First-principles data

Mo3 Si4 Ti2 in P2₁/c, No. 14 by hybrid DFT (HSE06) → theoretical band gap 0.00 eV
Cu1 In1 S1 Te1 in Cc, No. 9 by DFT (r2SCAN) → energy of mixing from CuInS2 and CuInTe2 in the I-42d structure 26.14 meV/atom
CuPd5AuSn in Amm2 by DFT (r2SCAN) → density of states within about 0.4 eV of the Fermi level 0.426 states/eV per atom, energy of mixing from Cu6AuSn and Pd6AuSn in the P-6m2 structure -47.20 meV/atom
LaPt2B in P3212, Ba substituting for La, 1 in 9 by r²SCAN+SOC (remark: doubtful: it includes the strain energy of another functional's geometry) → substitution energy 1.50 eV
Nb4 Ti1(100) surface in C2/m, No. 12, 13.4 Å slab by hybrid DFT (HSE06) → work function 3.55 eV
ordered Sn₀.₈₇₅Ge₀.₁₂₅O in P4mm, No. 99, lead substitutional on tin (PbSn) (site 3 of 5), 1/14 substitution by r²SCAN+rVV10 → substitution energy 0.22 eV
Hf1 Sb1 Sc1 in P4/nmm, No. 129, germanium substitutional on antimony (GeSb), 1/8 substitution by DFT (r2SCAN) → density of states within about 0.4 eV of the Fermi level 0.728 states/eV per atom
As1 Cs1 Zn1(112̄0) surface in P6̄m2, No. 187, 4.2 Å slab by vdW-DF3-opt1 → ionization potential 2.93 eV
Cu4 Pd1 Pt4 in I4/mmm, No. 139 by DFT-PBEsol → density of states within about 0.4 eV of the Fermi level 0.819 states/eV per atom
Cl2 H1 Tl1 in P2₁/m, No. 11, atomically thin sheet, 3L by hybrid DFT (HSE06) → ionization potential 7.33 eV
ordered Cd₀.₅Zn₀.₅Te in P1, No. 1, copper substitutional on zinc (CuZn) (site 1 of 3), 1/6 substitution by DFT (LDA) → theoretical widest gap near the Fermi level 0.592 eV, theoretical gap between filled and empty levels 0.000 eV
Bi4 Sb2 Se4 Te5 in Cm, No. 8, atomically thin sheet, 2L by r²SCAN+D3(BJ) → cleavage energy 0.30 J/m2